Simulation summary

Calculations on SrBaSi12 [Amm2] with DFT (PBE) (remark: doubtful: it includes the strain energy of another functional's geometry) yield a SrSi6–BaSi6 mixing energy (Cmcm endmembers as reference) of 0.574 meV per atom.